DFT results

Within a mean-field microkinetic model on rev-vdW-DF2 (worse than guessing on published processes), thermal atomic layer deposition of Rh on Rh(211) using [RhCl(CO)2]2 and H2O (doses: 10 Pa for 2 s then 100 Pa for 10 s, with 5 s purges) (remark: this model missed its lab check; every site acts as a step edge in the model; the model has no sink for the precursor's carbon, so any that stays limits growth; no growth of Rh; that may be false, as this functional puts deposition too far uphill) is found to have a net areal density of Rh atoms added per cycle at 100 °C of 0.00 atoms/nm².